1. CdHgSe2 (P-4m2): HSE06 (remark: doubtful: it includes the strain energy of another functional's geometry) ΔE$_{mix}$ vs. F$\bar{4}$3m HgSe and F$\bar{4}$3m CdSe 7.056 meV atom⁻¹
2. Cd3HgSe4 (P-43m): HSE06 (remark: doubtful: it includes the strain energy of another functional's geometry) ΔE$_{mix}$ vs. F$\bar{4}$3m HgSe and F$\bar{4}$3m CdSe 3.709 meV atom⁻¹